Simulation summary

compound & case & theory & remark & Morse estimate of the anharmonic vibrational wave number [cm⁻¹] \\
\hline
α-cristobalite SiO2(101) slab bearing 4.9 single silanols (≡Si-OH) per square nanometer of surface & band of the O-H stretch of hydrogen-bonded OH bonded to Si (one mode per cell) at the reacting site before the step O-MoCl4* + SiH4 → O-MoHCl3* + SiH3Cl (earlier: MoCl5 binds at O-H and loses Cl as HCl), 1.6 nm² surface cell & r²SCAN+rVV10 & such values missed their lab check in r2SCAN+rVV10; rough for a hydrogen-bonded group & 3418 \\
amorphous HfO2 surface with 6.7 OH groups per nm² & band of the O-H stretch of hydrogen-bonded OH bonded to two Hf (the lower in wavenumber of 2 such; one mode per cell) at the reacting site after the step O-H* + O-HfCl3* → (O)2HfCl2* + HCl (earlier: HfCl4 binds at O-H and loses Cl as HCl), 1.2 nm² surface cell & r²SCAN+rVV10 & such values missed their lab check in r2SCAN+rVV10; one small patch, and a learned potential made the glass; the product may have lower forms; rough for a hydrogen-bonded group & 3341 \\